First-principles data

When a (110) superlattice of rock-salt MgO and ZnO (2 and 2 cation planes in turn, stress-free) is calculated with HSE06 on r²SCAN+rVV10 geometries (remark: not checked against measurements), the formation energy from 0.5 MgO (rock salt) + 0.5 ZnO (wurtzite) is 128.3 meV per formula unit.
When an ordered monolayer of the thiol C12H23F3S (R-SH → RS* + ½ H2, R = 12,12,12-trifluorododecyl) on adsorbate-free Ni(111) surface is calculated with BEEF-vdW on rev-vdW-DF2 geometries (remark: not checked against measurements; a small difference, which magnifies errors), the ΔE_rxn per additional molecule for a coverage change from 3.21 to 3.85 nm⁻² (exothermic if negative) is -0.2 eV and the ΔE_rxn per additional molecule for a coverage change from 3.85 to 4.81 nm⁻² (exothermic if negative) is -2.9 eV.
We ran hybrid DFT (HSE06) on O interstitial in amorphous In-Zn-O (In:Zn = 5:1) (at a site where it rests at charge 0 as a peroxide ion, with O bonded to In at 2.31 Å, In at 2.36 Å, In at 2.42 Å, and O bonded to Zn at 2.06 Å, In at 2.20 Å, In at 2.39 Å, Fermi level at the conduction band minimum, against ½O2) (remark: a learned potential made the glass; not checked against measurements, and a related check on crystals missed; one site in one model) and found that its E_f (q = -2) is -0.14 eV.
When gaseous VCl3(OtBu) (name: (tert-butoxo)trichlorovanadium) is calculated with G0W0@ωB97X-D3(BJ)//ωB97X-D3(BJ) (remark: not checked against measurements), the negative of the energy of occupied level 13 relative to vacuum, counted from the highest, degenerate levels grouped is 13.6 eV, the negative of the energy of occupied level 14 relative to vacuum, counted from the highest, degenerate levels grouped is 13.7 eV, the negative of the energy of occupied level 15 relative to vacuum, counted from the highest, degenerate levels grouped is 13.8 eV, the negative of the energy of occupied level 16 relative to vacuum, counted from the highest, degenerate levels grouped is 14.2 eV, the negative of the energy of occupied level 17 relative to vacuum, counted from the highest, degenerate levels grouped is 14.8 eV and the negative of the energy of occupied level 18 relative to vacuum, counted from the highest, degenerate levels grouped is 16.2 eV.
When an In atom (bonded to 5 O; to 6 O without the defect; 2.48 Å from the defect) at an O vacancy holding one H (charge -1; as H on metal; the missing O was bonded to 2 In and 2 Zn; nearest metals Zn at 1.9 Å, In at 2.1 Å, Zn at 2.4 Å, In at 2.5 Å and Zn at 2.9 Å) in amorphous In-Zn oxide (In:Zn = 1:2) is calculated with DFT (r2SCAN) (remark: such values missed their lab check, which had only other elements; a learned potential made the glass; it may ionize in a larger cell; metals trap two of the electrons, and in HSE06 such forms are almost never as stable as charge +1; includes a lasting rearrangement of the glass), the indium-115 quadrupolar coupling C_Q is 265 MHz and the quadrupolar asymmetry parameter ηQ is 0.61.
We ran rev-vdW-DF2 on the reaction Ir(cod)(Cp)* → Ir(cyclo[CCH2CH2CHCHCH2CH2CH])(Cp)* + H* on Ir(211) precovered with 7.7 NH per nm² (1.82 nm² cell, cod: 1,5-cyclooctadiene) (remark: this method missed its lab check on clean surfaces' barriers; an adsorbate's ring lies on the surface, and has nearly left its metal) and found that its ETS − EIS, with the adsorbed reactant as initial state is 1.06 eV.
When Ti-site Ag (Ag_Ti) in rutile (TiO2) (charge -2, spin 1/2, about C2h symmetry, nucleus: Ti with 6 O at 1.81 to 2.03 Å, 2.95 Å from the atom with the most spin, mean of 2 alike) is calculated with DD-PBE0 on HSE06 geometries (remark: hardly checked against measurements for such a metal), the isotropic HFCC of titanium-47 is 0.68 MHz and the axial component of the ⁴⁷Ti hyperfine tensor, (A∥ − a_iso)/2 is 0.07 MHz.
We ran hybrid DFT (HSE06) on Mg on Zr's site in monoclinic ZrO2 (P21/c) (net spin 1 μB at charge +1 and 0 μB at charge 0) (remark: the same atoms are lower as another defect; such barriers missed their lab check, and real ones can be far lower) and found that its electron capture barrier Eb (classical, CCD, initial charge state q = +1) is 1.60 eV.
We ran HSE06 ΔSCF on r²SCAN geometries on an In atom (with a share of the trapped electrons; neighbours O at 2.11, 2.16, 2.23 and 2.54 Å; nearest metal In at 2.87 Å; 1.7 Å from the defect) at an O vacancy (charge 0; the missing O was bonded to 3 In; nearest metals In at 1.7 Å, In at 2.1 Å, In at 3.4 Å, In at 3.6 Å and In at 3.8 Å) in amorphous indium-zinc oxide (2:1 In:Zn) (remark: not checked against measurements; a learned potential made the glass; it may ionize in a larger cell) and found that its In 3d binding energy relative to the average for indium in the defect-free film is -0.59 eV.
We ran RPBE + transition-state theory with r²SCAN vibrations on Al6Re (Cmcm, #63) (0.2 at.% excess Re) (remark: the same calculation in r2SCAN missed its lab check on diffusion in compounds; a lower path may exist) and found that its Arrhenius activation energy of the a-axis mass-transport diffusion coefficient of complete formula units (not a tracer coefficient) at 300 °C is 2.32 eV, its log10[Df.u. (cm² s⁻¹)] for net mass transport, not tracer diffusion, at 100 °C, ∥ a is -33.0, its log10[Df.u. (cm² s⁻¹)] for net mass transport, not tracer diffusion, at 300 °C, ∥ a is -22.1 and its log10[Df.u. (cm² s⁻¹)] for net mass transport, not tracer diffusion, at 400 °C, ∥ a is -19.1.
We ran hybrid DFT (HSE06) on a complex of a substitutional Mg dopant and a substitutional Al dopant (Mg_C–Al_C) in C (Fd-3m, #227) (charge 0, spin 1/2, about Cs symmetry, nucleus: Mg with 9 C at 1.82 to 2.09 Å and 1 Al at 2.16 Å, part of the defect, 3.59 Å from the atom with the most spin) (remark: the isotropic part lacks core polarization) and found that its magnesium-25 hyperfine interaction along the principal axis of weakest coupling is 0.10 MHz, its ²⁵Mg HFC principal component Aii (middle in magnitude) is 2.14 MHz and its magnesium-25 hyperfine interaction along the principal axis of strongest coupling is 2.29 MHz.
When the silylation channel of the gas-phase CoCl2 + Si2H6 reaction leading to Co(SiH3)Cl + SiH3Cl is calculated with PW6B95-D3(BJ)//ωB97X-D3(BJ) (remark: not checked against measurements), the enthalpy change from separated reactants to the quartet-path TS at 298 K is 63.2 kJ mol⁻¹.